## Cu₂GeTe₃(010) [Imm2]/Al₄C₃(0001) [R3̄m] contact
r²SCAN+rVV10 with HSE06 band edges results
remark: this method failed a lab check: a barrier's change between two metals on one substrate
electron Schottky barrier: 1.52 eV
hole Schottky barrier: 0.63 eV

## AuCu/Ge(110) interface
r²SCAN with HSE06 band edges results
remark: this method failed its lab check
electron Schottky barrier: 0.56 eV
hole Schottky barrier: 0.09 eV

## NbSi₂(0001) [P6₂22]/NbFeSb(110) [F4̄3m] contact
r²SCAN+rVV10 with HSE06 band edges results
remark: this method failed a lab check: a barrier's change between two metals on one substrate
electron Schottky barrier: 0.02 eV
hole Schottky barrier: 1.23 eV

## CuTe(001) [Pmmn]/Gd₃GaO₆(110) [Cmc2₁] contact
r²SCAN+rVV10 with HSE06 band edges results
remark: this method failed a lab check: a barrier's change between two metals on one substrate; 4f levels left out
electron Schottky barrier: 3.62 eV
hole Schottky barrier: 1.70 eV

## amorphous Si0.9P0.1O1.76N0.2 on GaN
r²SCAN with hybrid band edges results
remark: a learned potential made the glass; this method failed a lab check: barrier for electrons
conduction band offset (CBO, the insulator relative to the semiconductor): 3.658 eV

## HfNi₂Ga/β-Ga₂O₃(100) interface
r²SCAN with HSE06 band edges results
remark: this method failed its lab check
electron Schottky barrier: -0.06 eV
hole Schottky barrier: 4.25 eV

## Ti₃Pt/ZnSe(110) interface
r²SCAN with HSE06 band edges results
remark: this method failed its lab check
electron Schottky barrier: 0.54 eV
hole Schottky barrier: 1.75 eV

## MoN on Si(001)
r²SCAN with HSE06 band edges results
remark: this method failed its lab check
electron Schottky barrier: 0.52 eV
hole Schottky barrier: 0.60 eV